First-principles data

At the DFT (PBEsol) level, LuNbOS$_3$ [#5] shows a theoretical band gap of 0.59 eV.
According to DFT-LDA, Ni$_2$P$_2$Y [#164] (remark: doubtful: it includes the strain energy of another functional's geometry) has a formation enthalpy of -1.03 eV/atom.